DFT-r2SCAN predicts that Zr4Ag in I4/m has a unit cell dimension a of 7.117 Å, a c of 4.296 Å, a calculated density of 7.214 g/cm^3, an avg. NN distance r_NN of 3.017 Å and a shortest interatomic distance d_min of 3.008 Å. DFT-r2SCAN gives a Cd_Ag center in LaAu4AgGa2 in No. 166 (1 in 4) a unit cell dimension a of 4.445 Å, a c of 28.39 Å, a mean distance between the dopant and its 8 nearest neighbours of 2.856 Å and a per-atom volume change ΔV/V_0 of 0.723 %. r2SCAN+D3(BJ) gives CdI2-type hafnium ditelluride a unit cell dimension a of 3.971 Å, a c of 6.769 Å, a calculated density of 7.792 g/cm^3, an avg. NN distance r_NN of 2.881 Å and a mean Te–neighbor distance (3 nearest neighbors) of 2.881 Å. Experimentally, HfTe2 (P-3m1) has a = 3.951, c = 6.659 Å (CdI2 type). DFT-r2SCAN gives a Sn_Al center in Mg2AlBiO6 in No. 146 (1 in 4) a unit cell dimension a of 5.213 Å, a c of 13.96 Å, a mean distance between the dopant and its 6 nearest neighbours of 2.058 Å and a per-atom volume change ΔV/V_0 of 3.394 %. DFT-r2SCAN gives Pt4GaSi in No. 123 a unit cell dimension a of 4.053 Å and a c of 5.782 Å. DFT-r2SCAN gives C substituting for N in V3Ga2N in P4132 (1 in 4) a unit cell dimension a of 6.569 Å, a mean distance between the dopant and its 6 nearest neighbours of 2.069 Å and a per-atom volume change ΔV/V_0 of 0.526 %. DFT-PBEsol gives NbFeP in No. 62 a unit cell dimension a of 6.085 Å, a length of lattice vector b of 3.558 Å, a c of 6.877 Å, a calculated density of 8.018 g/cm^3, an avg. NN distance r_NN of 2.337 Å and a shortest interatomic distance d_min of 2.226 Å. DFT-r2SCAN predicts that Os substituting for Ru in MgRuIn2 in Cmcm (1 in 6) has a unit cell dimension a of 3.452 Å, a length of lattice vector b of 10.46 Å, a c of 8.694 Å, a mean distance between the dopant and its 11 nearest neighbours of 2.918 Å and a per-atom volume change ΔV/V_0 of 0.154 %. DFT-PBEsol predicts that a slab model of the (110) surface of LaCu2 (about 13 Å thick) has a unit cell dimension a of 5.623 Å, a length of lattice vector b of 15.26 Å, an avg. NN distance r_NN of 2.592 Å and an out-of-plane distance between the outermost atoms of 10.93 Å. DFT-HSE06 predicts that Ag substituting for Lu in M-type LuTaO4 in C2/c (12.5% Ag) has a unit cell dimension a of 6.857 Å, a length of lattice vector b of 10.94 Å, a c of 5.012 Å, a mean distance between the dopant and its 8 nearest neighbours of 2.430 Å and a per-atom volume change ΔV/V_0 of 0.434 %. DFT-PBEsol predicts that Ge substituting for Sb (5-fold site) in USb2 in P4/nmm (1 in 16) has a unit cell dimension a of 4.241 Å, a c of 8.444 Å, a mean distance between the dopant and its 5 nearest neighbours of 3.029 Å and a per-atom volume change ΔV/V_0 of -1.395 %. DFT-r2SCAN gives Nb8Sn in No. 139 a unit cell dimension a of 9.899 Å, a c of 3.391 Å, a calculated density of 8.615 g/cm^3, an avg. NN distance r_NN of 2.844 Å and a shortest interatomic distance d_min of 2.798 Å. DFT-r2SCAN gives a Se_Bi center in Sr2ZnNBi in No. 11 (1 in 6) a unit cell dimension a of 7.142 Å, a length of lattice vector b of 4.200 Å, a c of 8.966 Å, a mean distance between the dopant and its 2 nearest neighbours of 2.566 Å and a per-atom volume change ΔV/V_0 of -1.730 %. DFT-r2SCAN predicts that a Na_Zr center in WC-type zirconium monotelluride (1 in 18) has a unit cell dimension a of 3.828 Å, a c of 3.868 Å, a mean distance between the dopant and its 6 nearest neighbours of 2.976 Å and a per-atom volume change ΔV/V_0 of 1.188 %. DFT-r2SCAN predicts that ZrNbW2N4 in No. 187 has a unit cell dimension a of 2.943 Å and a c of 11.39 Å. DFT-PBEsol gives a slab model of the (10-10) surface of Cu7Zn2 (about 12 Å thick) a unit cell dimension a of 2.555 Å, a length of lattice vector b of 6.930 Å, an avg. NN distance r_NN of 2.444 Å and an out-of-plane distance between the outermost atoms of 10.33 Å. DFT-r2SCAN gives a Si_P center (site 2 of 3) in In3Ga4P3As4 in No. 8 (1 in 9) a unit cell dimension a of 7.043 Å, a length of lattice vector b of 4.066 Å, a c of 23.67 Å, a mean distance between the dopant and its 4 nearest neighbours of 2.479 Å and a per-atom volume change ΔV/V_0 of 0.240 %. DFT-r2SCAN gives Sc2FeCo3 in No. 166 a unit cell dimension a of 4.966 Å and a c of 11.71 Å. r2SCAN+D3(BJ) gives P substituting for Se (site 3 of 5) in HfZr4Se10 in C2/m (1 in 30) a unit cell dimension a of 13.82 Å, a length of lattice vector b of 3.778 Å, a c of 14.46 Å, a mean distance between the dopant and its 3 nearest neighbours of 2.536 Å and a per-atom volume change ΔV/V_0 of -1.285 %. DFT-r2SCAN gives FePTe in No. 14 a unit cell dimension a of 6.047 Å, a length of lattice vector b of 5.939 Å, a c of 6.031 Å, a calculated density of 7.160 g/cm^3, an avg. NN distance r_NN of 2.329 Å and a lattice parameter β (conventional cell) of 113.3 °. DFT-r2SCAN gives a P_S center (site 2 of 3) in MgCd4S5 in No. 119 (1 in 15) a unit cell dimension a of 4.104 Å, a c of 29.50 Å, a mean distance between the dopant and its 4 nearest neighbours of 2.510 Å and a per-atom volume change ΔV/V_0 of 0.097 %. DFT-PBEsol gives CsYbI3 in Pnma a unit cell dimension a of 8.623 Å, a length of lattice vector b of 12.09 Å, a c of 8.320 Å, a calculated density of 5.259 g/cm^3, an avg. NN distance r_NN of 3.216 Å and a shortest interatomic distance d_min of 3.066 Å. DFT-PBEsol gives an Au_Cu center in ZrCuSi2 in No. 129 (1 in 8) a unit cell dimension a of 3.690 Å, a c of 9.025 Å, a mean distance between the dopant and its 8 nearest neighbours of 2.578 Å and a per-atom volume change ΔV/V_0 of 1.353 %. DFT-HSE06 predicts that a Sb_Zn center in barium zinc pyrophosphate in No. 2 (1 in 4) has a unit cell dimension a of 5.430 Å, a length of lattice vector b of 7.604 Å, a c of 7.618 Å, a mean distance between the dopant and its 5 nearest neighbours of 2.421 Å and a per-atom volume change ΔV/V_0 of 3.351 %.